Computed values

Within PET-OMat-S+D3(BJ) (machine-learned potential), the (11-20) facet of trigonal strontium copper selenide SrCu2Se2 (P-3m1) (4.1 Å thick) is found to have a surface energy of 0.63 J/m².

Within HSE06, the (110) facet of tetragonal ruthenium niobium oxide RuNbO4 (I4_1md) (7.2 Å thick) (remark: doubtful: it includes the strain energy of another functional's geometry) is found to have a surface energy of 1.23 J/m².

The (110) facet of tetragonal Sr-La-Ag compound SrLa4Ag5 (P4/mmm) (10.7 Å thick) was studied in HISS (remark: doubtful: it includes the strain energy of another functional's geometry), where its surface energy equals 0.75 J/m².

The (010) surface of BaZnGa (Pnma) (7.3 Å film) was studied in vdW-DF-cx (remark: doubtful: it includes the strain energy of another functional's geometry), where its surface energy equals 0.91 J/m².

The (001) facet of tetragonal Ag-Al compound Ag6Al (I4/mmm) (13.5 Å thick) was studied in HSE06 (remark: doubtful: it includes the strain energy of another functional's geometry), where its surface energy equals 0.78 J/m².

Within HSE06, the (110) surface of CaBiO2I (Cmcm) (10.5 Å film) is found to have a surface energy of 0.55 J/m².

The (10-11) surface of Ni3Si4 (R-3m) (9.3 Å film) was studied in HSE06 (remark: doubtful: it includes the strain energy of another functional's geometry), where its surface energy equals 1.52 J/m².

The (100) facet of monoclinic Ag-Cu compound Ag5Cu2 (C2/m) (9.5 Å thick) was studied in HSE06 (remark: doubtful: it includes the strain energy of another functional's geometry), where its surface energy equals 1.10 J/m².

Within PBEsol, the (100) facet of tetragonal lead tin sulfide PbSn4S5 (I4) (4.6 Å thick) is found to have a surface energy of 0.33 J/m².

The (010) surface of RuRhPtAl3 (Amm2) (8.3 Å film) was studied in r2SCAN+SOC (remark: doubtful: it includes the strain energy of another functional's geometry), where its surface energy equals 2.15 J/m².

Within r2SCAN+SOC, the (10-10) facet of trigonal Zr-Ru-Zn compound Zr3RuZn2 (P-3m1) (15.9 Å thick) (remark: doubtful: it includes the strain energy of another functional's geometry) is found to have a surface energy of 1.77 J/m².

The (11-20) facet of rhombohedral Sc-Pt-Ga compound Sc4Pt3Ga (R-3m) (11.6 Å thick) was studied in r2SCAN+SOC (remark: doubtful: it includes the strain energy of another functional's geometry), where its surface energy equals 1.23 J/m².

The (100) facet of orthorhombic Ga2BN3 (Imm2) (7.4 Å thick) was studied in HSE06 (remark: doubtful: it includes the strain energy of another functional's geometry), where its surface energy equals 1.48 J/m².

Within optB88-vdW, the (110) facet of cubic Ca-Zn-Sn compound CaZnSn (F-43m) (4.7 Å thick) (remark: doubtful: it includes the strain energy of another functional's geometry) is found to have a surface energy of 0.83 J/m².

The (100) facet of monoclinic Sr-Pd-Cu compound Sr3PdCu (P2_1/m) (14.1 Å thick) was studied in N12 (remark: doubtful: it includes the strain energy of another functional's geometry), where its surface energy equals 0.51 J/m².

Within r2SCAN+D3(BJ)-ATM, the (100) surface of CaCuAl (Pnma) (3.5 Å film) is found to have a surface energy of 1.13 J/m².

The (110) facet of tetragonal W-Pt-Ni compound WPtNi (I4mm) (7.7 Å thick) was studied in PBEsol, where its surface energy equals 2.96 J/m².

Within MACE-MPA-0 (machine-learned potential), the (11-20) facet of trigonal rubidium nickel indium chloride RbNiInCl6 (P312) (6.3 Å thick) is found to have a surface energy of 0.12 J/m².

The (010) facet of double perovskite NbLa2LiO6 (8.6 Å thick) was studied in HSE06, where its surface energy equals 0.97 J/m².

Within MACE-MPA-0 (machine-learned potential), the (110) facet of tetragonal Zr-Mn-Rh compound Zr4MnRh3 (P4/mmm) (9.1 Å thick) is found to have a surface energy of 1.54 J/m².

The (110) facet of cubic vanadium chromium iron silicide VCrFeSi (F-43m) (6.0 Å thick) was studied in r2SCAN (remark: doubtful), where its surface energy equals 2.16 J/m².

Within r2SCAN, the (001) surface of SrMgGe (Pnma) (12.7 Å film) is found to have a surface energy of 0.76 J/m².

The (100) facet of tetragonal calcium rhodium germanide CaRh2Ge2 (P4/nmm) (4.2 Å thick) was studied in r2SCAN, where its surface energy equals 1.23 J/m².

The (100) facet of alpha-UNa2O4 (14.2 Å thick) was studied in HSE06, where its surface energy equals 0.53 J/m².